Simulation summary

[DFT-PBEsol] Si11C3 (Cm): density of states within about 0.4 eV of the Fermi level = 0.192 states/eV per atom
[rev-vdW-DF2] HfSnS4 (C2/m), Ti_Sn, 1 in every 6 substituted (remark: doubtful: it includes the strain energy of another functional's geometry): substitution energy = -3.28 eV
[hybrid DFT (HSE06)] In6GaP4As3 (Cm), Ge_As (next to 4 In), 1 in every 9 substituted: computed widest gap near the Fermi level = 0.282 eV, computed gap between filled and empty levels = 0.000 eV
[DFT-PBEsol] FrVTe2 (001) surface (C2/c), 11.3-Å-thick slab: ionization potential = 3.91 eV
[GAM] AuAg2In (P4/mmm), neutral Ne_i, 32-atom simulation cell, with respect to the elemental phases (remark: doubtful: it includes the strain energy of another functional's geometry): defect formation energy = 5.43 eV
[r²SCAN+SOC] LaZnAl (010) surface (Pnma), 9.3-Å-thick slab (remark: doubtful: it includes the strain energy of another functional's geometry): surface energy = 1.16 J/m²
[SG4] HfZrTiPd4As4 (Pm), Y_Zr, 1 in every 4 substituted (remark: doubtful: it includes the strain energy of another functional's geometry): substitution energy = -0.10 eV
[hybrid DFT (HSE06)] Ba2In5Ga3 (P-4m2), neutral V_Ga (4-fold site), 30-atom simulation cell, with respect to the elemental phases (remark: doubtful: it includes the strain energy of another functional's geometry): defect formation energy = 0.67 eV
[PET-OMAD-S (machine-learned potential)] Ca3PClBr2 (P4/mmm): elastic constant C44 = 19.04 GPa, Poisson's ratio (Hill average) = 0.215, longitudinal speed of sound in a polycrystal = 4.928 km/s, transverse speed of sound in a polycrystal = 2.969 km/s, elastic Debye temperature = 325.6 K
[DFT (r2SCAN)] Pd5CuIn2 (Pbam): density of states within about 0.4 eV of the Fermi level = 0.349 states/eV per atom
[HISS] Ba2CaMg3 (P4/mmm), neutral V_Ba, 24-atom supercell: density of states within about 0.4 eV of the Fermi level = 0.828 states/eV per atom
[DFT (LDA)] TiMo3C2N2 (P-6m2), neutral Mo vacancy (next to 3 C and 3 N), 32-atom cell: density of states within about 0.4 eV of the Fermi level = 0.425 states/eV per atom
[r²SCAN+D3(BJ)] Ti6ZnAs2 (10-10) surface (P-62m), 5.9-Å-thick slab: surface energy = 2.47 J/m²
[DFT (r2SCAN)] Ag2SnTe3 (Fdd2), (010) surface, 20.3 Å film: electron affinity = 4.75 eV
[hybrid DFT (HSE06)] LaY2Ni4Zn2 (010) surface (C2/m), 8.2-Å-thick slab (remark: doubtful: it includes the strain energy of another functional's geometry): surface energy = 1.36 J/m²
[PET-OMat-S (machine-learned potential)] ScHfRhZn (P4mm): elastic constant C44 = 47.85 GPa, Poisson's ratio (Hill average) = 0.354